DFT results

LAK on r²SCAN geometries run on amorphous In-Ga-O with In:Ga = 1:2, Ga atom (bonded to 5 O; 3.47 Å from the defect) at interstitial H (charge -1; as H on metal; nearest metals In at 1.8 Å, In at 1.9 Å, Ga at 2.6 Å, Ga at 3.0 Å and Ga at 3.1 Å) (remark: such values missed their lab check; a learned potential made the glass; usually not the lowest form at this charge; includes a lasting rearrangement of the glass) finished: nuclear quadrupole coupling constant C_Q of ⁷¹Ga = 11.5 MHz
r2SCAN run on amorphous Ga-Zn oxide (Ga:Zn = 1:1), Ga atom (bonded to 5 O; 3.75 Å from the defect) at an O vacancy with one H 2.5 Å away (charge -1; as H on metal; the missing O was bonded to 1 Ga and 2 Zn; the metals nearest to the vacant site are Ga at 1.6 Å, Zn at 1.7 Å, Zn at 2.2 Å, Ga at 2.9 Å and Ga at 3.3 Å) (remark: such values missed their lab check; a learned potential made the glass; metals trap two of the electrons) finished: nuclear quadrupole coupling constant C_Q of ⁷¹Ga = -19.8 MHz, quadrupolar asymmetry parameter ηQ = 0.77
r2SCAN run on non-crystalline In–Ga–Zn oxide with [In]:[Ga]:[Zn] = 2:3:1, Ga atom (bonded to 4 O; to 5 O without the defect; 3.79 Å from the defect) at an O vacancy holding one H (charge -1; as H on metal; the missing O was bonded to 1 In, 1 Ga and 2 Zn; nearest metals Zn at 1.8 Å, Zn at 1.9 Å, Ga at 2.1 Å, In at 2.4 Å and In at 3.4 Å) (remark: such values missed their lab check; a learned potential made the glass; metals trap two of the electrons, and in HSE06 such forms are almost never as stable as charge +1) finished: nuclear quadrupole coupling constant C_Q of ⁷¹Ga = -6.2 MHz, quadrupolar asymmetry parameter ηQ = 0.64
LAK on r²SCAN geometries run on Ga2O3 in the amorphous state, Ga atom (bonded to 5 O; 3.08 Å from the defect) at an O vacancy (charge +2; the missing O was bonded to 3 Ga; nearest metals Ga at 1.7 Å, Ga at 2.1 Å, Ga at 2.8 Å, Ga at 3.1 Å and Ga at 3.6 Å) (remark: such values missed their lab check; a learned potential made the glass; includes a lasting rearrangement of the glass) finished: nuclear quadrupole coupling constant C_Q of ⁷¹Ga = 23.1 MHz
HSE06 on r²SCAN geometries run on amorphous Ga-Zn oxide (Ga:Zn = 5:1), Ga atom (neighbours O at 1.86, 1.95, 1.98 and 2.25 Å; H at 1.55 Å; nearest metal Ga at 3.02 Å; 1.55 Å from the defect) at an O vacancy holding one H (charge -1; as H on metal; the missing O was bonded to 3 Ga; nearest metals Ga at 1.9 Å, Ga at 2.0 Å, Ga at 2.5 Å, Ga at 2.9 Å and Zn at 3.0 Å) (remark: such values missed their lab check; a learned potential made the glass; metals trap two of the electrons; includes a lasting rearrangement of the glass) finished: nuclear quadrupole coupling constant C_Q of ⁷¹Ga = -37.9 MHz, quadrupolar asymmetry parameter ηQ = 0.51
LAK on r²SCAN geometries run on amorphous Ga-Zn-O with Ga:Zn = 2:1, Ga atom (bonded to 4 O; 3.98 Å from the defect) at interstitial H (charge -1; as a hydroxyl; nearest metals Ga at 2.4 Å, Ga at 2.4 Å, Ga at 2.6 Å, Ga at 2.9 Å and Ga at 3.0 Å) (remark: such values missed their lab check; a learned potential made the glass; metals trap two of the electrons; includes a lasting rearrangement of the glass) finished: nuclear quadrupole coupling constant C_Q of ⁷¹Ga = -15.6 MHz
LAK on r²SCAN geometries run on amorphous In-Ga-O with In:Ga = 1:5, Ga atom (bonded to 5 O; 2.47 Å from the defect) at interstitial H (charge +1; as a hydroxyl; nearest metals Ga at 2.3 Å, Ga at 2.5 Å, Ga at 2.5 Å, Ga at 2.7 Å and Ga at 3.2 Å) (remark: such values missed their lab check; a learned potential made the glass; the sign means little, as η is near 1) finished: nuclear quadrupole coupling constant C_Q of ⁷¹Ga = 15.8 MHz
HSE06 on r²SCAN geometries run on non-crystalline In–Ga–Zn oxide with [In]:[Ga]:[Zn] = 1:4:1, Ga atom (neighbours O at 1.88, 1.89 and 1.93 Å; H at 1.53 Å; nearest metal Ga at 2.87 Å; 1.53 Å from the defect) at an O vacancy holding one H (charge -1; as H on metal; the missing O was bonded to 3 Ga; nearest metals Ga at 1.7 Å, Ga at 1.7 Å, Ga at 1.7 Å, Ga at 3.5 Å and Ga at 3.7 Å) (remark: such values missed their lab check; a learned potential made the glass; metals trap two of the electrons, and in HSE06 such forms are almost never as stable as charge +1) finished: nuclear quadrupole coupling constant C_Q of ⁷¹Ga = -35.9 MHz, quadrupolar asymmetry parameter ηQ = 0.27